Simulation summary

When a surface Cu atom (bonded to 9 Cu, and to B of the adsorbate; level with the adsorbate-free surface's top heavy atom; one of 3 alike) beside reacted BI3 (split into BI (on Cu) and 2 × I (on Cu)) on adsorbate-free Cu(111) (coverage 1.14 per nm²) is calculated with RPBE ΔSCF on r2SCAN+rVV10 geometries (remark: its lab check passed, but had no case like this; other products may be lower), the Cu 2p3/2 binding energy (referenced to the Fermi level, calibrated to one measured line) is 933.04 eV and the binding energy offset of the copper 2p3/2 photoemission peak from the substrate's own peak is 0.23 eV.

When a surface Cu atom (bonded to O, and to O of the adsorbate; 0.6 Å below the adsorbate-free surface's top heavy atom) beside intact adsorbed acetic acid on clean Cu2O(111) surface (coverage 0.81 per nm²) is calculated with PBEsol ΔSCF on r2SCAN+rVV10 geometries (remark: its lab check passed, but had no case like this; another termination may be more stable; the surface is metastable, as it has a lower form; includes a rearrangement of the slab; its calibration, in a metal, may not carry over; less sure for a transition metal in a compound), the binding energy E_b of the copper 2p3/2 level with respect to the vacuum level of the surface without adsorbates (calibrated to one measured line) is 937.67 eV.